Calculations on Ho on Ag's site in AgNO3 (R3c) (in equilibrium with the phases into which the crystal would decompose) with r²SCAN with HSE06 band edges (remark: further charges may be stable) yield a formation energy (E_F = E_g/2) of 2.85 eV.
Calculations on nitrogen on the tellurium site (N_Te) in monoclinic CdAg2SiTe2Se2 (C2) (in the growth that favours it most) with r²SCAN+rVV10 with HSE06 band edges yield a formation energy (E_F = E_g/2) of 3.24 eV.
With r²SCAN+rVV10 with HSE06 band edges, we obtain for antimony on the tin site (Sb_Sn) in orthorhombic Sn2Ca5As6 (Pbam) (in the growth that favours it most) a formation energy (E_F = E_g/2) of 0.76 eV.
With r²SCAN with HSE06 band edges, we obtain for magnesium on the aluminum site (Mg_Al) in anorthite (CAS2) (P-1) (site 2i at 0.02 0.78 0.56, in the growth that favours it most) (remark: further charges may be stable) a formation energy (E_F = E_g/2) of 0.69 eV.
With r²SCAN with HSE06 band edges, we obtain for an oxygen-site vacancy (V_O) in orthorhombic CdK2O2 (Pbcn) (in the growth that favours it most) (remark: further charges may be stable) a formation energy (E_F = E_g/2) of 0.40 eV.
With r²SCAN with HSE06 band edges, we obtain for magnesium on the germanium site (Mg_Ge) in trigonal MgGeTeO6 (P-31c) (in equilibrium with the phases into which the crystal would decompose) a formation energy (E_F = E_g/2) of 2.92 eV.
With r²SCAN with HSE06 band edges, we obtain for a phosphorus-site vacancy (V_P) in orthorhombic Cu3P4S3Br3 (Pnma) (site 4c at 0.35 0.25 0.56, in equilibrium with the phases into which the crystal would decompose) (remark: further charges may be stable) a formation energy (E_F = E_g/2) of 1.09 eV.
With r²SCAN with HSE06 band edges, we obtain for N on As's site in Ti2Ir2BiAs (Pm) (site 1a at 0.99 0 0.51, in the growth that favours it most) (remark: further charges may be stable) a formation energy (E_F = E_g/2) of 5.88 eV.
Calculations on a magnesium-site vacancy (V_Mg) in orthorhombic Hf2MgO5 (Cmcm) (in the growth that favours it most) with r²SCAN with HSE06 band edges yield a formation energy (E_F = E_g/2) of 1.24 eV.
With r²SCAN with HSE06 band edges, we obtain for a selenium-site vacancy (V_Se) in tetragonal AlCu2BSe4 (I-4) (in the growth that favours it most) a formation energy (E_F = E_g/2) of 2.59 eV.
With r²SCAN+rVV10 with HSE06 band edges, we obtain for magnesium on the tin site (Mg_Sn) in chalcopyrite SnMgSb2 (in the growth that favours it most) (remark: further charges may be stable) a formation energy (E_F = E_g/2) of 1.01 eV.
Calculations on interstitial germanium (Ge_i) in olivine-type Mg2GeS4 (in the growth that favours it most) with r²SCAN with HSE06 band edges (remark: further charges may be stable) yield a formation energy (E_F = E_g/2) of 2.53 eV.
With r²SCAN+rVV10 with HSE06 band edges, we obtain for S vacancy in In2Se2S (C2/m) (in the growth that favours it most) (remark: further charges may be stable; The perfect crystal gains by a distortion that a defect or a carrier set off in another calculation, so it is probably unstable at 0 K, and these numbers are for the undistorted form) a formation energy (E_F = E_g/2) of 1.03 eV.
Calculations on lanthanum on the germanium site (La_Ge) in hexagonal CuLa3GeSe7 (P63) (in the growth that favours it most) with r²SCAN+rVV10 with HSE06 band edges yield a formation energy (E_F = E_g/2) of 2.07 eV.
With r²SCAN with HSE06 band edges, we obtain for nitrogen on the oxygen site (N_O) in wolframite-type magnesium molybdate (P2/c) (site 4g at 0.24 0.12 0.6, in the growth that favours it most) (remark: further charges may be stable) a formation energy (E_F = E_g/2) of 3.35 eV.
With r²SCAN with HSE06 band edges, we obtain for interstitial O in Mg3Nb2O8 (Cmce) (in the growth that favours it most) a formation energy (E_F = E_g/2) of 2.54 eV.